At the the learned potential PET-MAD (on structures that it relaxed and DFT didn't) level, cubic pyrochlore Y2Ge2O7 (ion: Cu, by: interstitial) shows a ML-potential diffusion barrier for interstitial Cu of 2.37 eV and a MLIP copper interstitial migration energy for three-dimensional diffusion of 2.37 eV.